DFT results

According to r2SCAN+rVV10//rev-vdW-DF2, adsorbed cyclo[C(CHCH)CCCHCH] on the Al-terminated NiAl(100) surface (remark: the same calculation in rev-vdW-DF2 missed its lab check) has a formation energy referenced to gas-phase CH4 and H2 of 7.78 eV.

At the r2SCAN+rVV10//rev-vdW-DF2 level, CHOH adsorbed on Ir(111) precovered with 3.1 acac per nm² (1.61 nm² cell, acac: acetylacetonate) (remark: the same calculation in rev-vdW-DF2 missed its lab check on clean surfaces; the layer rearranges into a lower form than its reference; the layer has a lower arrangement that the search missed; the search may have missed a lower arrangement of the layer) shows a formation energy referenced to gas-phase CH4, H2O and H2 of 1.95 eV.

According to r2SCAN+rVV10//rev-vdW-DF2, adsorbed CHOH on Rh(111) (cyclopentadienyl precoverage 1.3 nm⁻²) (simulation cell of 1.57 nm² in the surface plane) (remark: the same calculation in rev-vdW-DF2 missed its lab check on clean surfaces; the slab's lower magnetic state isn't used) has a formation energy referenced to gas-phase CH4, H2O and H2 of 1.28 eV.

At the optB88-vdW//rev-vdW-DF2 level, SiH2I_ad on the Si termination of tetragonal WSi2(112) already bearing W adatoms at an areal density of 18.5 nm⁻² (simulation cell of 1.24 nm² in the surface plane) (remark: the same calculation in rev-vdW-DF2 missed its lab check on clean surfaces; an adsorbed state may be short-lived; the layer is metastable) shows a formation energy referenced to gas-phase SiH4, HI and H2 of -3.87 eV.